{"formula": "Rh2Cu5", "sg": "R-3m", "xc": "r2SCAN", "mass density [g/cm3]": 10.10, "energy above the convex hull of competing phases [meV/atom]": 38, "cohesive energy Ec [eV/atom]": 4.30, "density of states at the Fermi energy [per eV per atom]": 0.57}
{"formula": "As2TeSe2", "sg": "C2/m", "xc": "rev-vdW-DF2", "mass density [g/cm3]": 5.63, "energy above the convex hull of competing phases [meV/atom]": 1}
{"formula": "IrTe6I3", "sg": "R-3c", "xc": "r2SCAN+rVV10", "mass density [g/cm3]": 6.45, "energy above the convex hull of competing phases [meV/atom]": -21, "cohesive energy Ec [eV/atom]": 2.91}
{"formula": "Ba3La2Al2O7(O2)2", "sg": "I4mm", "xc": "r2SCAN", "mass density [g/cm3]": 6.06, "energy above the convex hull of competing phases [meV/atom]": 44, "cohesive energy Ec [eV/atom]": 5.89}
{"formula": "NiOsP", "sg": "Pnma", "xc": "r2SCAN", "mass density [g/cm3]": 13.02, "energy above the convex hull of competing phases [meV/atom]": 226, "cohesive energy Ec [eV/atom]": 5.57, "density of states at the Fermi energy [per eV per atom]": 0.76}
{"formula": "SrIn2Ta2O7", "sg": "I4/mmm", "xc": "r2SCAN+rVV10", "mass density [g/cm3]": 7.31, "energy above the convex hull of competing phases [meV/atom]": 150, "cohesive energy Ec [eV/atom]": 6.28}
{"formula": "LaBiO2Te", "sg": "I4mm", "xc": "r2SCAN+rVV10", "mass density [g/cm3]": 8.03, "energy above the convex hull of competing phases [meV/atom]": 33, "cohesive energy Ec [eV/atom]": 5.16}
{"formula": "TmAgTe2", "sg": "P-42_1m", "xc": "HSEsol", "mass density [g/cm3]": 7.94, "energy above the convex hull of competing phases [meV/atom]": -17, "experiment": "density = 7.78 g/cm³ (tetragonal, AgGdTe2 type, X-ray)"}
{"formula": "HfGeS", "sg": "P4/nmm", "xc": "PBE", "mass density [g/cm3]": 8.90, "energy above the convex hull of competing phases [meV/atom]": -26, "cohesive energy Ec [eV/atom]": 5.45, "density of states at the Fermi energy [per eV per atom]": 0.16, "experiment": "density = 9.09 g/cm³ (tetragonal, X-ray density)"}
{"formula": "Mn2O3(OH)", "sg": "Pm", "xc": "r2SCAN+U", "mass density [g/cm3]": 4.05, "energy above the convex hull of competing phases [meV/atom]": 31}
{"formula": "KSrP", "sg": "P6_3/mmc", "xc": "r2SCAN", "mass density [g/cm3]": 2.99, "energy above the convex hull of competing phases [meV/atom]": 291, "cohesive energy Ec [eV/atom]": 2.64}
{"formula": "BaSrTe2", "sg": "P6_3/mmc", "xc": "PBE", "mass density [g/cm3]": 4.89, "energy above the convex hull of competing phases [meV/atom]": 34, "cohesive energy Ec [eV/atom]": 3.83}
{"formula": "LiMnNiSi", "sg": "P4/nmm", "xc": "r2SCAN", "mass density [g/cm3]": 5.30, "energy above the convex hull of competing phases [meV/atom]": 69, "cohesive energy Ec [eV/atom]": 3.88, "density of states at the Fermi energy [per eV per atom]": 0.40}
{"formula": "Mg2Ni3Si-type Gd2Rh3Ga", "xc": "r2SCAN", "mass density [g/cm3]": 10.71, "energy above the convex hull of competing phases [meV/atom]": -56, "cohesive energy Ec [eV/atom]": 5.41, "density of states at the Fermi energy [per eV per atom]": 0.43}
{"formula": "K2NaLiBe2F8", "sg": "P-3m1", "xc": "r2SCAN", "mass density [g/cm3]": 2.68, "energy above the convex hull of competing phases [meV/atom]": 44, "cohesive energy Ec [eV/atom]": 4.62}
{"formula": "rock-salt NaCl", "sg": "Fm-3m", "xc": "r2SCAN", "mass density [g/cm3]": 2.20, "energy above the convex hull of competing phases [meV/atom]": -504, "cohesive energy Ec [eV/atom]": 3.28, "experiment": "density = 2.16 g/cm³ (face-centred cubic), cohesive energy = 3.3 eV per atom (single crystal, 0 K, Born-Haber cycle)"}
{"formula": "TaSiTeI7", "sg": "C2/m", "xc": "r2SCAN+D4", "mass density [g/cm3]": 5.11, "energy above the convex hull of competing phases [meV/atom]": 58}
{"formula": "KAu", "sg": "R-3m", "xc": "rev-vdW-DF2", "mass density [g/cm3]": 6.84, "density of states at the Fermi energy [per eV per atom]": 0.255}
{"formula": "Sr2Pt3O8", "sg": "R-3m", "xc": "r2SCAN", "mass density [g/cm3]": 7.93, "energy above the convex hull of competing phases [meV/atom]": -15, "cohesive energy Ec [eV/atom]": 4.83}
{"formula": "Sr5Sn2As6", "sg": "Pbam", "xc": "r2SCAN", "mass density [g/cm3]": 4.91, "energy above the convex hull of competing phases [meV/atom]": -12, "cohesive energy Ec [eV/atom]": 3.60}
{"formula": "Ta6OsSi2", "sg": "I4/mcm", "xc": "PBE", "mass density [g/cm3]": 14.60, "energy above the convex hull of competing phases [meV/atom]": 59, "cohesive energy Ec [eV/atom]": 7.81, "density of states at the Fermi energy [per eV per atom]": 0.77}
{"formula": "NiGaO(PO4)", "sg": "C2/m", "xc": "r2SCAN", "mass density [g/cm3]": 4.26, "cohesive energy Ec [eV/atom]": 5.15}
{"formula": "YCuMn2O6", "sg": "Pmn2_1", "xc": "r2SCAN", "mass density [g/cm3]": 5.90, "cohesive energy Ec [eV/atom]": 5.35, "density of states at the Fermi energy [per eV per atom]": 0.21}
{"formula": "NbBe2C2", "sg": "P-3m1", "xc": "r2SCAN", "mass density [g/cm3]": 5.20, "energy above the convex hull of competing phases [meV/atom]": 67, "cohesive energy Ec [eV/atom]": 6.21, "density of states at the Fermi energy [per eV per atom]": 0.21}
{"formula": "NaBaNbO4", "sg": "I-4", "xc": "PBE", "mass density [g/cm3]": 4.11, "energy above the convex hull of competing phases [meV/atom]": 71, "cohesive energy Ec [eV/atom]": 5.79}
{"formula": "CsCuCdTe2", "sg": "Cmme", "xc": "r2SCAN+rVV10", "mass density [g/cm3]": 5.46, "cohesive energy Ec [eV/atom]": 2.87}
{"formula": "Ca2Cu3O5", "sg": "Cmmm", "xc": "r2SCAN", "mass density [g/cm3]": 4.96, "energy above the convex hull of competing phases [meV/atom]": 26, "cohesive energy Ec [eV/atom]": 4.75}
{"formula": "Pa3Pt2CuP3", "sg": "P-6m2", "xc": "r2SCAN", "mass density [g/cm3]": 12.28, "cohesive energy Ec [eV/atom]": 5.99, "density of states at the Fermi energy [per eV per atom]": 0.413}
{"formula": "CsAg2F7", "sg": "Pmc2_1", "xc": "r2SCAN", "mass density [g/cm3]": 4.45, "energy above the convex hull of competing phases [meV/atom]": 19, "cohesive energy Ec [eV/atom]": 2.87}
{"formula": "spinel CaFe2O4", "xc": "r2SCAN", "mass density [g/cm3]": 4.23, "energy above the convex hull of competing phases [meV/atom]": 114, "cohesive energy Ec [eV/atom]": 5.30, "experiment": "CaFe2O4 (Pnma): density = 4.68 g/cm³"}
{"formula": "cubic Laves phase PrPt2", "xc": "PBE", "mass density [g/cm3]": 14.65, "energy above the convex hull of competing phases [meV/atom]": -59, "density of states at the Fermi energy [per eV per atom]": 0.29}
{"formula": "Cs2CaCrF6", "sg": "I4/mmm", "xc": "r2SCAN+U", "mass density [g/cm3]": 4.48, "energy above the convex hull of competing phases [meV/atom]": 40}